Computed values

LaNaOSe (P4/nmm) by optB88-vdW => energy of formation -2.58 eV per atom
AgCuIn<sub>4</sub> (P4/mmm) by PBEsol => energy of formation -0.03 eV per atom